DFT results

1. stack of α-In2Se3-type In2S3 (fourfold side down), α-In2Se3-type In2S3 (fourfold side up) and α-In2Se3-type In2S3 (fourfold side up) (bottom to top) in AbBcA BaCcB CbAaC stacking, stacking notation starts at the bottom, capitals mark anions: rev-vdW-DF2 (remark: not checked against measurements; rough, as the gap is nearly or fully closed) ⟨φ⟩_2 − ⟨φ⟩_1 (layer averages of the electrostatic potential at the atoms, numbered from the lowest layer) -77.0 mV, ⟨φ⟩_3 − ⟨φ⟩_2 (layer averages of the electrostatic potential at the atoms, numbered from the lowest layer) 1123.5 mV
2. InGaZnO4 (P2/m), Hg on Ga's site, with its cations ordered, in its lowest form at each charge: hybrid DFT (HSE06) (remark: not checked against measurements) lowest eigenvalue of the elastic dipole tensor in charge state -1, with the Fermi level at the VBM (positive for lattice expansion) 11.4 eV, middle principal elastic dipole moment at charge -1, Fermi level at VBM (sign convention: positive expands the crystal) 14.2 eV, highest principal component of the elastic dipole tensor, P_max (charge state -1, Fermi level at the valence band maximum, positive for expansion of the host) 17.3 eV
3. diamond cubic Si (Fd-3m), interstitial C next to interstitial H, charge -1, C1 symmetry: PBEsol at r2SCAN's lattice C–H bond length at the defect (64-site supercell, single k-point) 1.121 Å
4. amorphous Al2O3 surface with an OH density of 7.2 nm⁻², reaction [C6H5N]H* + Mo(NMe2)4 → [C6H5N]Mo(NMe2)3* + HNMe2 (Mo(NMe2)4 = tetrakis(dimethylamido)molybdenum) at a full inhibitor layer of aniline (bound by aniline + OH* → C6H6N* + H2O; 4.5 per nm²), less one molecule per cell,, 1.11 nm² supercell: r2SCAN+rVV10 (remark: not checked against measurements; an unconfirmed saddle; its electronic state is in doubt; one patch of a glass that a learned potential made; the slab has a lower form) ΔE‡ relative to the separated reactants 1.64 eV, activation barrier from the adsorbed state 2.33 eV
5. gaseous Pt(acac), name: (acetylacetonato)platinum: ωB97M-V without VV10//ωB97X-D3(BJ) dipole moment 1.66 D
6. hydrogen interstitial defect in a-In-Ga-O, In/Ga = 3/1, 180-atom supercell, sample 7, E_F at the CBM, referenced to ½H2: HSE06 (relaxed in HSE06) (remark: a learned potential made the glass; not checked against measurements) lowest defect formation energy over all sites, charge state +1 -1.25 eV, formation energy of the charge -1 defect at its most stable site, with only hydrides counted in the -1 state 1.00 eV
7. bare (0001)-oriented β-Si3N4 surface, band of the N-C stretch of CH3 bonded to N (mixed with the C-C stretch of CH3 bonded to C; skeletal bend at Si bonded to four N; the lower in wavenumber of 2 such; one mode per cell) at the reacting site after the step Hf(NEtMe)4 → Hf(NEtMe)3* + NEtMe*, cell area 1.5 nm²: DFT (PBEsol) (remark: the product may have lower forms) mean bond length ⟨r⟩ of the stretching bonds 1.487 Å
8. polar orthorhombic (Pca21) ZrO2 with Si on 12.5% of the cation sites, with the dopants filling adjacent cation planes in turn, normal to the polar phase's a axis, stress-free, Zr28Si4O64 cell: DFT-LDA (remark: not checked against measurements) theoretical E_gap (counting any defect levels) 3.51 eV
9. bare Ge(100), with buckled dimers (p(2×2)), Br atom (bonded to Ge of the surface) of reacted HBr (split into Br (on Ge) and H (on Ge)), coverage 0.78 per nm²: r2SCAN ΔSCF on r2SCAN+rVV10 geometries (remark: not checked against measurements; other products may be lower) Br 3d5/2 binding energy shift relative to Br bonded to H in gas-phase HBr -3.94 eV, initial-state term of ΔE_B(Br 3d5/2) relative to Br attached to H in HBr gas -0.75 eV, final-state term of ΔBE(Br 3d5/2) vs. gas-phase HBr (reference Br bonded to H) -3.19 eV
10. amorphous phase of In-Ga-Zn-O with 1:1:2 cation stoichiometry, O atom (bonded to 2 Ga and 1 Zn; 3.27 Å from the defect) at an O vacancy (charge +2; the missing O was bonded to 2 Ga and 1 Zn; nearest metals Ga at 1.7 Å, Zn at 1.9 Å, Ga at 1.9 Å, Zn at 3.3 Å and In at 3.3 Å): DFT (r2SCAN) (remark: not checked against measurements; a learned potential made the glass; the structure isn't a minimum in HSE06; includes a lasting rearrangement of the glass; without the cell's charged background, about 0.2 eV higher per unit of positive charge; with the core hole its sign may differ) initial-state O 1s binding energy relative to the average for oxygen in the defect-free film 0.16 eV, initial-state chemical shift of the O 1s XPS binding energy from the same atom's defect-free value 0.39 eV
11. amorphous Ga-Zn oxide (Ga:Zn = 1:5), Ga atom (bonded to 4 O; 3.72 Å from the defect) at an O vacancy holding one H (charge +1; as H on metal; the missing O was bonded to 2 Ga and 1 Zn; nearest metals Ga at 1.7 Å, Zn at 1.8 Å, Ga at 3.0 Å, Zn at 3.5 Å and Zn at 3.5 Å): HSE06 on r2SCAN geometries (remark: such values missed their lab check; a learned potential made the glass; includes a lasting rearrangement of the glass) ⁷¹Ga quadrupolar coupling constant C_Q 18.5 MHz
12. iridium (Ir) (Fm-3m, No. 225), substitutional Ru (Ir site) at the 1/2⟨110⟩ dislocation of 60° character, Burgers vector b = 1/2⟨110⟩, ξ = ⟨110⟩, glide on (111), linear defect density of 1 per 8.1 Å: r2SCAN on PBEsol geometries (remark: this method missed its lab check in other metals) defect–dislocation binding energy, positive for attraction 0.08 eV
13. atomic F adsorbed on Si-terminated tetragonal MoSi2(112) precovered with 14.5 F per nm², 1.24 nm² cell: RPBE//rev-vdW-DF2 (remark: the same calculation in rev-vdW-DF2 missed its lab check on clean surfaces; the surface itself rearranges; the layer has a lower arrangement that the search missed; may include a further rebuilding of the surface) ΔE_ads (negative for stable adsorption) -4.20 eV, ΔE_ads relative to the clean surface (positive = weaker adsorption) 1.02 eV
14. gaseous Al(SiH3)Cl2: PBE0-D3(BJ) Al-Si bond distance, center to ligand 2.430 Å, Al-Cl bond distance, center to ligand 2.090 Å, intrinsic atomic orbital charge on the central Al 0.82 e, net atomic charge of the central aluminum atom by Bader partitioning 2.19 e
15. amorphous In-Ga-Zn oxide (In:Ga:Zn = 5:1:6), O atom (neighbours Zn at 1.90 Å (which has 3 O), Zn at 1.90 Å (4 O), In at 2.06 Å (6 O); 3.2 Å from the defect) at an O vacancy holding one H (charge -1; as H on metal; the missing O was bonded to 1 In, 1 Ga and 1 Zn; nearest metals In at 1.7 Å, In at 2.0 Å, In at 2.3 Å, Zn at 2.3 Å and Zn at 3.7 Å): HSE06 on r2SCAN geometries (remark: such values missed their lab check; a learned potential made the glass; the structure isn't a minimum in HSE06; metals trap two of the electrons, and in HSE06 such forms are almost never as stable as charge +1) ¹⁷O C_Q 4.58 MHz, electric field gradient asymmetry parameter 0.55
16. near-interfacial V_O in an amorphous HfO2/InGaZn4O7 bilayer, both layers amorphous, layer: amorphous InGaZn4O7, distance from interface 1: 4.0 Å, bonded atoms: 1 In + 3 Zn: HISS (remark: one site in one model; a nearby site is lower; a lower state of another sort isn't counted; not converged with the cell's size; a lower structure may be missing; the same calculation in HSE06 missed its lab check) effective electron correlation energy, U_eff, of the defect in charge state +1 -0.82 eV